Computed values

[PBEsol+DMFT] Rh5Pb in No. 155: largest paramagnetic-state d-shell local moment at long times = 0.215 Bohr magnetons, largest instantaneous d-electron local moment = 1.289 Bohr magnetons, m*/m_band = 1.273